Computed values

compound  symmetry  functional  net magnetic moment μ [μB per atom]
CdBaPF  P4/nmm  r2SCAN+rVV10  0.0